La2YScO in P4/mmm by r2SCAN+rVV10 => colour CIELAB (L*) 81, colour CIELAB (a*) 1, colour CIELAB (b*) 1, colour CIELAB (C*) 2
YRh6As4 in P-6m2 by DFT (r2SCAN) => colour CIELAB (L*) 77, colour CIELAB (a*) -4, colour CIELAB (b*) 4, colour CIELAB (C*) 5
La4Ir3Ga in Pmm2 by DFT (r2SCAN) => colour CIELAB (L*) 79, colour CIELAB (a*) 0.00, colour CIELAB (b*) 1, colour CIELAB (C*) 1
Sr6Bi2NS in Fm-3m by r2SCAN+rVV10 => colour CIELAB (L*) 61, colour CIELAB (a*) -6, colour CIELAB (b*) -11, colour CIELAB (C*) 12
YZr2As3 in Immm by DFT (r2SCAN) => colour CIELAB (L*) 65, colour CIELAB (a*) -1, colour CIELAB (b*) -5, colour CIELAB (C*) 5
PdAuO2 in P63/mmc by DFT (r2SCAN) => colour CIELAB (L*) 65, colour CIELAB (a*) -2, colour CIELAB (b*) -5, colour CIELAB (C*) 5
Ti6GeN in R-3m by DFT (r2SCAN) => colour CIELAB (L*) 82, colour CIELAB (a*) -5, colour CIELAB (b*) 6, colour CIELAB (C*) 8
Pd2AgSi4 in R-3m by DFT (r2SCAN) => colour CIELAB (L*) 78, colour CIELAB (a*) 3, colour CIELAB (b*) 5, colour CIELAB (C*) 6
Sb2S in P-3m1 by r2SCAN+rVV10 => colour CIELAB (L*) 79, colour CIELAB (a*) 0.00, colour CIELAB (b*) -2, colour CIELAB (C*) 2
La6GeSb2Se3 in C2/m by r2SCAN+rVV10 => colour CIELAB (L*) 62, colour CIELAB (a*) -2, colour CIELAB (b*) -2, colour CIELAB (C*) 3
Ti5Si2P2 in Cmce by DFT (r2SCAN) => colour CIELAB (L*) 73, colour CIELAB (a*) 3, colour CIELAB (b*) 1, colour CIELAB (C*) 3
CaLa3S4 in Cmmm by DFT (r2SCAN) => colour CIELAB (L*) 50, colour CIELAB (a*) 8, colour CIELAB (b*) 6, colour CIELAB (C*) 10
La2Pd5Cu5 in Pmmm by DFT (r2SCAN) => colour CIELAB (L*) 82, colour CIELAB (a*) -2, colour CIELAB (b*) 3, colour CIELAB (C*) 3
Ca2ScAg3 in P4/mmm by DFT (r2SCAN) => colour CIELAB (L*) 80, colour CIELAB (a*) 2, colour CIELAB (b*) 11, colour CIELAB (C*) 12
Ni4AuIn in F-43m by DFT (r2SCAN) => colour CIELAB (L*) 83, colour CIELAB (a*) -1, colour CIELAB (b*) 9, colour CIELAB (C*) 10
Ti4SiN2 in Cmcm by DFT (r2SCAN) => colour CIELAB (L*) 77, colour CIELAB (a*) 1, colour CIELAB (b*) 8, colour CIELAB (C*) 8